Simulation summary

amorphous In-Ga-Zn-O (In:Ga:Zn = 5:1:3), O atom (bonded to 3 In and 1 Ga at 1.97 to 2.40 Å), pristine structure from quench run 4
functional: HSE06 on r2SCAN geometries
remark: such values missed their lab check; a learned potential made the glass
NQCC C_Q for ¹⁷O: -2.64 MHz